Computed values

[r2SCAN with HSE06 band edges] lithium ditungstate (P-1), niobium-for-tungsten substitution (Nb(W)), Wyckoff position 2i (0.19, 0.95, 0.84): unpaired electrons (charge +2) = 1, unpaired electrons (charge +1) = 0.00, unpaired electrons (charge 0) = 1, unpaired electrons (charge -1) = 0.00